Calculated properties

| compound | space group | system | functional | hole effective mass (harmonic mean over directions) [m₀] |
|---|---|---|---|---|
| HfAu2Cs2Se4 | C222 | keeping the Cs2Ag2HfSe4 lattice | SCAN | 0.585 |